DFT results

HI adsorbed on Al-terminated Al3Ta(110) | rev-vdW-DF2 (remark: some starts fell apart, so it may be short-lived) | adsorbate I–H bond length: 1.65 Å
HI on Cl-precovered Ru(0001) (7.9 Cl/nm²), in-plane cell area 1.02 nm² | rev-vdW-DF2 (remark: an adsorbed state may be short-lived) | adsorbate I–H bond length: 1.63 Å